DFT results

Calculations on a Pd-on-Si substitution (Pd_{Si}) in 4H-silicon carbide (4H polytype, charge +1, spin 1/2, on the hexagonal site of Si, about C3v symmetry, nucleus: C with 4 Si at 1.88 to 1.89 Å, 2.95 Å from the atom with the most spin, mean of 3 alike) with DD-PBE0 on HSE06 geometries yield a carbon-13 contact hyperfine coupling of 9.34 MHz, an axial component b of the carbon-13 hyperfine tensor (A∥ = a + 2b) of 2.62 MHz and a N↑ − N↓ in the atom's Voronoi cell of 0.024 electrons.
Calculations on a substitutional Pd atom (Pd_{C}) in cubic diamond (carbon) (charge -2, spin 1, about C3v symmetry, nucleus: C with 4 C at 1.54 to 1.56 Å, 2.97 Å from the atom with the most spin, mean of 3 alike) with DD-PBE0 on HSE06 geometries yield a carbon-13 contact hyperfine coupling of 5.25 MHz, an axial component b of the carbon-13 hyperfine tensor (A∥ = a + 2b) of -0.48 MHz and a N↑ − N↓ in the atom's Voronoi cell of 0.015 electrons.